DFT results

Q: What does HSE06 (relaxed in HSE06) give for the O-site F dopant in amorphous InGaZnO (In/Ga/Zn = 3/2/1) (at an O site originally bonded to Ga at 1.88 Å, Ga at 1.89 Å, In at 2.25 Å, In at 2.29 Å, Fermi level at the conduction band minimum, against ½F2 and ½O2) (remark: a learned potential made the glass; not checked against measurements; one site in one model; includes a lasting rearrangement of the glass)?
A: The formation energy (charge -1) is 0.75 eV.